Na3Bi3ZrS8 (R-3m) was studied in B1WC, where its computed E_gap equals 2.62 eV. Within DFT (r2SCAN), a cobalt atom occupying a silicon lattice site in ZnSiO3 ilmenite (1 in every 14 substituted) (remark: doubtful: the run may have ended in a false, metastable or unconverged electronic or spin state) is found to have a total spin moment per cell of 5 μB and a maximum spin magnetic moment on a single atom of 3.196 μB. Within SG4, a neutral Ti vacancy in TiW2Mo4Al (R-3m) (32-atom cell) is found to have a N(E) within ~0.4 eV of EF of 0.875 states/eV per atom. Within r²SCAN+D4, a sulfur atom occupying an arsenic lattice site (site 2 of 3) in ordered AlP0.25As0.75 (#156) (1 in every 12 substituted) is found to have a computed widest DOS gap near the Fermi level EF of 1.805 eV and a computed HOMO-LUMO energy gap ΔEHL of 0.000 eV. Within mBEEF, Y2Ga6As3N5 (#38) is found to have a N(E) within ~0.4 eV of EF of 0.046 states/eV per atom. Within EAM (force field), the (1 0 0) facet of FeCo4Ni8 (#12) (slab thickness = 7.8 Å) is found to have a specific surface energy of 2.19 J m⁻². Within DFT (r2SCAN), the (0001) facet of Au6Zn8Ga (#148) (slab thickness = 10.7 Å) is found to have a mean NN distance of 2.571 Å, a slab thickness between the outermost nuclei of 8.954 Å and a shortest nearest-neighbor distance of 2.543 Å. Within DFT-PBEsol, a (10-10) film of Fe3Al (~9 Å slab cut parallel to {10-10} of the hexagonal parent structure, with Mn occupying the outermost Fe sites) is found to have a N(E) within ~0.2 eV of EF of 1.013 states/eV per atom, a spin polarisation of the electronic states near the Fermi level of -9.78 % and a maximum spin magnetic moment on a single atom of 1.849 μB. A neutral missing antimony atom in Ba3FeSb2O6 (#164) (36-atom supercell, referenced to the pure elements) was studied in DFT (r2SCAN) (remark: not the ground state), where its formation enthalpy equals -0.17 eV. Y4Al4O11 (#6) was studied in HISS, where its computed widest DOS gap near the Fermi level EF equals 3.523 eV and its computed HOMO-LUMO energy gap ΔEHL equals 3.223 eV. Within DFT (r2SCAN), CsKAgSb (P21/m) is found to have a unit-cell parameter a of 6.467 Å, a cell length b of 6.428 Å and a c of 7.647 Å. ZrVMn4 (#216) was studied in DFT (r2SCAN) (remark: doubtful), where its N(E) within ~0.4 eV of EF equals 0.817 states/eV per atom, its spin polarisation of the electronic states near the Fermi level equals 13.78 % and its maximum spin magnetic moment on a single atom equals 2.486 μB.